Simulation summary

1. Al3Ni in Pnma, D0_11 (Fe3C-type), axes ordered c < a < b, [100] tensile loading, lateral stresses relaxed to zero: r2SCAN deformation energy ΔE at 1% strain in tension 0.8 meV/atom, deformation energy ΔE at 2.5% strain in tension 4.8 meV/atom, deformation energy ΔE at 5% strain in tension 18.6 meV/atom, deformation energy ΔE at 7.5% strain in tension 40.0 meV/atom, deformation energy ΔE at 10% strain in tension 66.3 meV/atom, deformation energy ΔE at 12.5% strain in tension 94.0 meV/atom
2. In2O3 in Ia-3, bixbyite, tensile strain along [110] with the remaining stresses zero: r2SCAN deformation energy ΔE at 15% strain in tension 116.4 meV/atom, deformation energy ΔE at 16.2% strain in tension 131.8 meV/atom, deformation energy ΔE at 17.5% strain in tension 146.6 meV/atom